InTe (P63/mmc), biaxially strained by -1.2% in the (0001) plane / PBE+D3 / elastic strain energy 1.701 meV per atom / average of the two in-plane principal stresses (tension taken as positive) -0.765 GPa